crystal & symmetry & functional & result \\
\hline
Zr$_2$Ta$_4$In$_3$C$_3$ & C2/c & r2SCAN & resistivity times mean free path along worst axis 45.1 ×10⁻¹⁶ Ω m² \\
Y$_5$Ru$_2$Sn & I4/mcm & r2SCAN & resistivity times mean free path along worst axis 29.0 ×10⁻¹⁶ Ω m²; spin polarisation of current -6 % \\
Ba$_2$Ag$_2$Zn$_{15}$ & R$\bar{3}$m & r2SCAN & resistivity times mean free path along worst axis 20.0 ×10⁻¹⁶ Ω m² \\
La3Ni2Cu9 & Immm & r2SCAN & resistivity times mean free path along worst axis 32.7 ×10⁻¹⁶ Ω m² \\
YMn6Ge6 & P6/mmm & r2SCAN & resistivity times mean free path along worst axis 92.2 ×10⁻¹⁶ Ω m² \\
TiCoGe & P$\bar{6}$2m & r2SCAN & resistivity times mean free path along worst axis 179 ×10⁻¹⁶ Ω m² \\
Sc$_4$GeCAs & I4mm & r2SCAN & resistivity times mean free path along worst axis 24.1 ×10⁻¹⁶ Ω m² \\
HfV6Ge6 & P6/mmm & r2SCAN & resistivity times mean free path along worst axis 31.5 ×10⁻¹⁶ Ω m² \\
SrMg$_5$Ni$_2$ & Immm & r2SCAN & resistivity times mean free path along worst axis 13.9 ×10⁻¹⁶ Ω m² \\
SrNi$_2$Sn$_2$ & C2/m & r2SCAN & resistivity times mean free path along worst axis 17.6 ×10⁻¹⁶ Ω m² \\
BaAsN & C2/m & r2SCAN+rVV10 & resistivity times mean free path along worst axis 52.5 ×10⁻¹⁶ Ω m² \\
Ba$_6$IrF & R$\bar{3}$ & r2SCAN & resistivity times mean free path along worst axis 68.7 ×10⁻¹⁶ Ω m² \\
Y$_3$RuIr$_2$ & P$\bar{3}$m1 & r2SCAN & resistivity times mean free path along worst axis 12.8 ×10⁻¹⁶ Ω m² \\
Ba$_2$AlTe$_3$O$_{12}$ & R$\bar{3}$m & r2SCAN & resistivity times mean free path along worst axis 53.7 ×10⁻¹⁶ Ω m² \\
VNiAs & Pnma & r2SCAN & resistivity times mean free path along worst axis 144 ×10⁻¹⁶ Ω m² \\
MgAgAu$_4$Zn$_2$ & R$\bar{3}$m & r2SCAN & resistivity times mean free path along worst axis 12.2 ×10⁻¹⁶ Ω m² \\
Hf$_5$FeRu$_4$ & P4/mmm & r2SCAN & resistivity times mean free path along worst axis 56.0 ×10⁻¹⁶ Ω m² \\
La$_2$Ni$_3$Ge$_5$ & Ibam & r2SCAN & resistivity times mean free path along worst axis 39.4 ×10⁻¹⁶ Ω m² \\
Sc$_5$MgAl$_6$ & Immm & r2SCAN & resistivity times mean free path along worst axis 34.0 ×10⁻¹⁶ Ω m² \\
Ca2Y3Te6 & C2/m & r2SCAN+rVV10 & resistivity times mean free path along worst axis 48.5 ×10⁻¹⁶ Ω m² \\
CrCo6Al5 & Cmmm & r2SCAN & resistivity times mean free path along worst axis 29.8 ×10⁻¹⁶ Ω m² \\
Ni3ZnB & Pmma, no. 51 & r2SCAN & resistivity times mean free path along worst axis 19.6 ×10⁻¹⁶ Ω m² \\
Sc8PSe3S4 & R-3m & r2SCAN & resistivity times mean free path along worst axis 19.5 ×10⁻¹⁶ Ω m² \\
Zr3NbZn2 & P4/mmm & r2SCAN & resistivity times mean free path along worst axis 25.7 ×10⁻¹⁶ Ω m² \\